Calculated properties

According to r2SCAN+rVV10 shifted to the HSE06 gap, CH7F5N6O2S (P-1, #2) has a refractive index at 589 nm for light polarized at 33° to b of 1.45, a n (λ = 589 nm, E at 33° to c) of 1.67 and a n (λ = 589 nm, E at 57° to c) of 1.72.
At the r2SCAN+rVV10 level, CaPtBi2 (P4/nmm) shows an energy width ΔE of the hyperbolic window of 0.00 eV and a mean imaginary dielectric constant ε₂ due to interband transitions at wavelengths of 800 to 2500 nm of 40.
At the r2SCAN+rVV10 level, Cs3LaSb2Te6 (C2/m, #12) shows a main component Vzz of the EFG tensor at La of 4.37 ×10²¹ V/m², an electric field gradient asymmetry η at the lanthanum nucleus of 0.14, a magnitude of the La quadrupole coupling constant of 21.8 MHz, a max. NQR freq. (La) of 4.66 MHz, a main component Vzz of the EFG tensor at Sb of -1.87 ×10²¹ V/m² and an electric field gradient asymmetry η at the antimony nucleus of 0.01.
According to r2SCAN, V2WRh9 (R-3m, #166) has a number of electrons in occupied 3d states per V atom of 3.8, a centroid of the occupied V 3d PDOS (EF = 0) of -2.39 eV, a number of electrons in occupied 5d states per W atom of 4.7, a centroid of the occupied W 5d PDOS (EF = 0) of -3.61 eV, a number of electrons in occupied 4d states per Rh atom of 8.2 and a centroid of the occupied Rh 4d PDOS (EF = 0) of -3.33 eV.
According to r2SCAN, Sc8Ru2Ga (Imm2) has a mean imaginary dielectric constant ε₂ due to interband transitions at wavelengths of 800 to 2500 nm of 31.
According to r2SCAN+rVV10, C3H4F3NO (P21/c, #14) has an E_f of -0.90 eV per atom.
At the r2SCAN+rVV10 level, the Mössbauer hyperfine parameters of 119Sn in BiSnSe (Cm, #8) shows an average isomer shift relative to CaSnO3 or SnO2 of 3.22 mm/s.
At the r2SCAN level, La3Rh2Pd2Ge4 (Immm, #71) shows an average net Bader charge per La atom of 1.58 e, an average net Bader charge per Rh atom of -1.04 e, an average net Bader charge per Pd atom of -0.58 e and an average net Bader charge per Ge atom of -0.38 e.